First-principles data

A two-dimensional (2D) nanosheet of ordered Mg0.5Hg0.5Br2 was studied in HSE03, where its calculated bandgap energy equals 3.03 eV.
ordered Sn0.125Ge0.25Si0.625 (P3m1) was studied in PBEsol, where its calculated bandgap energy equals 0.00 eV.
Within HSE06, CaCu2ZrS4 (Pc) is found to have a calculated bandgap energy of 1.71 eV.
ordered PbS0.2Te0.8 (I4/mmm) was studied in HSE06, where its calculated bandgap energy equals 0.71 eV.
Within PBEsol, TiSiC2 (P3m1) (uniaxial strain ε = -1.6% along [11-20]) is found to have a calculated bandgap energy of 0.68 eV.
Within PBE, ordered W0.75Mo0.25 (P2/m) (sheared by +4.5% between the [001] and [010] axes) is found to have a calculated bandgap energy of 0.00 eV.
Within PBE+U, Rb3MnF6 (I4/mmm) is found to have a calculated bandgap energy of 1.99 eV.
TlInSSe (P4/mmm) (pressure: 1 GPa) was studied in PBE, where its calculated bandgap energy equals 0.00 eV.
GeSi3 (C2/m) (at 4 GPa) was studied in HSE06@PBE, where its calculated bandgap energy equals 1.00 eV.
Within r²SCANh, BaSr2MgGe2O8 (P-3m1) (-4.5% biaxial strain in the (0001) plane) is found to have a calculated bandgap energy of 5.47 eV.
A two-dimensional (2D) nanosheet of Sb2STe2 (under an in-plane biaxial strain of +0.75%) was studied in LDA, where its calculated bandgap energy equals 0.78 eV.
2H delafossite CuInO2 (sheared by +1.2% between the [11-20] and [0001] axes) was studied in PBE0, where its calculated bandgap energy equals 2.25 eV.